With LAK on r2SCAN geometries, we obtain for a Zn atom (bonded to 4 O; 3.07 Å from the defect) at an O vacancy (charge 0; the missing O was bonded to 1 Ga and 2 Zn; nearest metals Ga at 1.4 Å, Zn at 1.5 Å, Zn at 2.1 Å, Zn at 3.1 Å and In at 3.5 Å) in amorphous In-Ga-Zn-O (In:Ga:Zn = 2:1:3) (remark: such values missed their lab check; a learned potential made the glass) an electric quadrupole interaction constant C_Q(⁶⁷Zn) of 31.3 MHz. With HSE06 on r2SCAN geometries, we obtain for a Zn atom (bonded to 4 O; 3.15 Å from the defect) at an O vacancy holding one H (charge +1; as H on metal; the missing O was bonded to 5 Zn; nearest metals Zn at 2.1 Å, Zn at 2.1 Å, Zn at 2.4 Å, Zn at 2.4 Å and Zn at 2.8 Å) in amorphous Ga-Zn oxide (Ga:Zn = 1:5) (remark: such values missed their lab check; a learned potential made the glass) an electric quadrupole interaction constant C_Q(⁶⁷Zn) of 18.3 MHz.